Calculated properties

crystal	symmetry	system	functional	ħω_max [meV]
IrB	Cmcm	-	PBEsol + spin-orbit coupling	90
rutile SnO2	P42/mnm	electrons	PBEsol on HSE06 bands	92
Sc$_{4}$As$_{3}$Se	Cmmm	-	DFT-r2SCAN	34
YNiGa$_{2}$	Cmcm	-	DFT-r2SCAN	31
Ca3Ag2Al7	R-3m	-	DFT-r2SCAN	45
Nb4GaSnC2	P-6m2	-	DFT-r2SCAN	77
tetragonal Ga₂Pd₂Sm	I4/mmm	-	DFT-r2SCAN	29
Ti$_{3}$B$_{4}$	Immm	-	DFT-r2SCAN	100
D022 TaPd$_{3}$	-	-	PBEsol + spin-orbit coupling	29
La$_{4}$SiSe$_{2}$S	P2/m	-	DFT-r2SCAN	34
BaTl$_{2}$	P6$_{3}$/mmc	-	DFT-r2SCAN	14
hexagonal WC	P$\bar{6}$m2	-	PBEsol + spin-orbit coupling	94
Rh$_{3}$Si$_{4}$	Pnma	-	DFT-PBEsol	58
AlSb	-	p-type transport	PBEsol on HSE06 bands + spin-orbit coupling	42
AlN	-	p-type transport	PBEsol on HSE06 bands + spin-orbit coupling	115
CaBe2Ge2-type Ni₂SmAs₂	-	-	DFT-r2SCAN	33